compound  method  remark  result
Pd adatom at a close-packed Au(100) step  DFT-PBEsol  the same calculation in r2SCAN+rVV10 missed its lab check on barriers  diffusion barrier for hops on the terrace above the step 0.972 eV; Ed for hopping along the lower side of the step edge 0.560 eV; step-descent barrier by hopping, from the upper step edge 1.217 eV; EES (hopping), descent saddle relative to terrace saddle 0.193 eV; activation energy for step descent via the exchange mechanism, starting at the upper edge 0.567 eV; Ehrlich–Schwoebel barrier for exchange (step-descent saddle energy minus terrace saddle energy) -0.458 eV
a single Ir adatom at a B step (with a triangular microfacet) of Hf(0001)  DFT-PBEsol  the same calculation in r2SCAN+rVV10 missed its lab check on barriers; the adatom is metastable, as it's lower once it enters or rearranges the surface  diffusion barrier for hops on the terrace above the step 0.343 eV; Ed for hopping along the lower side of the step edge 0.204 eV; step-descent barrier by hopping, from the upper step edge 2.070 eV; EES (hopping), descent saddle relative to terrace saddle 1.597 eV; activation energy for step descent via the exchange mechanism, starting at the upper edge 0.532 eV; Ehrlich–Schwoebel barrier for exchange (step-descent saddle energy minus terrace saddle energy) 0.060 eV
lone Bi adatom at a square-microfaceted A step on Ag(111)  r2SCAN+rVV10  this method missed its lab check on barriers  diffusion barrier for hops on the terrace above the step 0.070 eV; Ed for hopping along the lower side of the step edge 0.328 eV; step-descent barrier by hopping, from the upper step edge 0.621 eV; EES (hopping), descent saddle relative to terrace saddle 0.486 eV; activation energy for step descent via the exchange mechanism, starting at the upper edge 0.096 eV; Ehrlich–Schwoebel barrier for exchange (step-descent saddle energy minus terrace saddle energy) -0.039 eV
a single Zr adatom at an A step (with a square microfacet) of Al(111)  DFT-PBEsol  the same calculation in r2SCAN+rVV10 missed its lab check on barriers; the adatom is metastable, as it's lower once it enters or rearranges the surface  diffusion barrier for hops on the terrace above the step 0.153 eV; Ed for hopping along the lower side of the step edge 0.258 eV; step-descent barrier by hopping, from the upper step edge 1.341 eV; EES (hopping), descent saddle relative to terrace saddle 1.188 eV; activation energy for step descent via the exchange mechanism, starting at the upper edge 0.184 eV; Ehrlich–Schwoebel barrier for exchange (step-descent saddle energy minus terrace saddle energy) 0.031 eV
Bi adatom at a close-packed Ta(110) step  r2SCAN+rVV10  this method missed its lab check on barriers; the program warned about an electronic state; the slab's magnetism may be an artefact  diffusion barrier for hops on the terrace above the step 0.295 eV; step-descent barrier by hopping, from the upper step edge 0.899 eV; EES (hopping), descent saddle relative to terrace saddle 0.633 eV; activation energy for step descent via the exchange mechanism, starting at the upper edge 0.937 eV; Ehrlich–Schwoebel barrier for exchange (step-descent saddle energy minus terrace saddle energy) 0.670 eV
lone Cu adatom at a square-microfaceted A step on Zr(0001)  r2SCAN+rVV10  this method missed its lab check on barriers; the slab's magnetism may be an artefact  diffusion barrier for hops on the terrace above the step 0.072 eV; Ed for hopping along the lower side of the step edge 0.398 eV; step-descent barrier by hopping, from the upper step edge 0.681 eV; EES (hopping), descent saddle relative to terrace saddle 0.682 eV; activation energy for step descent via the exchange mechanism, starting at the upper edge 0.351 eV; Ehrlich–Schwoebel barrier for exchange (step-descent saddle energy minus terrace saddle energy) 0.351 eV
adsorbed Al monomer at a type-B step (triangular microfacet) on Os(0001)  DFT-PBEsol  the same calculation in r2SCAN+rVV10 missed its lab check on barriers  diffusion barrier for hops on the terrace above the step 0.256 eV; Ed for hopping along the lower side of the step edge 0.237 eV; step-descent barrier by hopping, from the upper step edge 0.392 eV; EES (hopping), descent saddle relative to terrace saddle 0.292 eV
a single W adatom at an A step (with a square microfacet) of Cu(111)  r2SCAN+rVV10  this method missed its lab check on barriers; the adatom is metastable, as it's lower once it enters or rearranges the surface  diffusion barrier for hops on the terrace above the step 0.077 eV; Ed for hopping along the lower side of the step edge 0.380 eV; step-descent barrier by hopping, from the upper step edge 0.773 eV; EES (hopping), descent saddle relative to terrace saddle 0.708 eV; activation energy for step descent via the exchange mechanism, starting at the upper edge 0.054 eV; Ehrlich–Schwoebel barrier for exchange (step-descent saddle energy minus terrace saddle energy) -0.012 eV